1. monoclinic Lu6Y6Ni2CuGa3Ge6 in P21/m, no. 11: DFT (r2SCAN) ρ_calc 7.63 g/cc, E_compound − E_competing phases 81 meV per atom, crystal binding energy relative to isolated atoms 4.74 eV/atom, electronic density of states at the Fermi level N(E_F) 0.54 per eV per atom
2. tetragonal HfRuIrIn in P42/mmc, no. 131, (113) face: DFT (r2SCAN) E_vac − E_F 4.16 eV
3. orthorhombic lithium cuprate (Li2CuO2) in Immm, no. 71: r²SCAN+U+rVV10 calculated minimum direct energy gap 2.35 eV
4. SrCu3O4 in Cmmm: hybrid DFT (HSE06) enthalpy of formation -1.25 eV/atom
5. SrTi3O7 in P21/m: DFT (r2SCAN) ρ_calc 3.78 g/cc, E_compound − E_competing phases 51 meV per atom, crystal binding energy relative to isolated atoms 6.58 eV/atom
6. YHfPt6 in R-3m: DFT (r2SCAN) bulk modulus B_0 215 GPa
7. tetragonal KScOF2 in P4/mmm, no. 123: DFT (r2SCAN) ρ_calc 3.25 g/cc, E_compound − E_competing phases 111 meV per atom, crystal binding energy relative to isolated atoms 5.45 eV/atom
8. monoclinic Zn2Ta2NF11 in C2, no. 5: hybrid DFT (HSE06) calculated minimum direct energy gap 5.10 eV, calculated energy gap including spin-orbit interaction 5.01 eV, ρ_calc 4.72 g/cc, E_compound − E_competing phases 26 meV per atom
9. orthorhombic KSiTe2 in Fmm2, no. 42: DFT (r2SCAN) shear modulus of elasticity 7 GPa, E 16 GPa
10. tetragonal BaZn(O2)2 in I-42d, no. 122: hybrid DFT (HSE06) calculated bandgap energy 4.63 eV
11. monoclinic Mg2Al2GeTe3 in P21, no. 4: hybrid DFT (HSE06) calculated minimum direct energy gap 1.62 eV, ρ_calc 3.85 g/cc, E_compound − E_competing phases 72 meV per atom
12. tetragonal WCrGe in I4/mmm, no. 139: DFT (r2SCAN) shear modulus of elasticity 111 GPa, E 273 GPa